First-principles data

Calculations on W2ScAgO8 (#1) with DFT-r2SCAN yield a computed least direct gap with spin-orbit coupling of 2.37 eV.
Calculations on SnBaCs2O4 (#82) with r2SCAN+rVV10 yield a computed least direct gap with spin-orbit coupling of 3.23 eV.
Calculations on Pb2AgTlCl6 (#146) with r2SCAN+rVV10 yield a computed least direct gap with spin-orbit coupling of 2.66 eV.
With r2SCAN+rVV10, we obtain for Sc2Tl2TeS6 (#12) a computed least direct gap with spin-orbit coupling of 1.71 eV.
Calculations on HfTaAs3O12 (#161) with DFT-r2SCAN yield a computed least direct gap with spin-orbit coupling of 4.51 eV.
Calculations on SnNaBr3 (#36) with r2SCAN+rVV10 yield a computed least direct gap with spin-orbit coupling of 2.62 eV.
Calculations on WS8Cl6 (#2) with r2SCAN+rVV10 yield a computed least direct gap with spin-orbit coupling of 0.58 eV.
With r2SCAN+rVV10, we obtain for Au2HfTe3 (C2/m) a computed least direct gap with spin-orbit coupling of 0.44 eV.
With r2SCAN+rVV10, we obtain for Cs3Cd2SnCl9 (P-3m1) a computed least direct gap with spin-orbit coupling of 2.82 eV.
Calculations on BiSbOSe2 (#129) with r2SCAN+rVV10 yield a computed least direct gap with spin-orbit coupling of 0.07 eV.
With r2SCAN+rVV10, we obtain for Li2CsI3 (#115) a computed least direct gap with spin-orbit coupling of 4.38 eV.
With DFT-r2SCAN, we obtain for HgLiCsF4 (#11) a computed least direct gap with spin-orbit coupling of 3.06 eV.
Calculations on C24H28I2N4Pd (#2) with r2SCAN+rVV10 yield a computed least direct gap with spin-orbit coupling of 2.56 eV.
Calculations on SnScAgS3 (#62) with DFT-r2SCAN yield a computed least direct gap with spin-orbit coupling of 1.55 eV.
Calculations on Re2SeS3 (P-1) with r2SCAN+rVV10 yield a computed least direct gap with spin-orbit coupling of 1.07 eV.
Calculations on Tl3AsSeS3 (#173) with r2SCAN+rVV10 yield a computed least direct gap with spin-orbit coupling of 1.54 eV.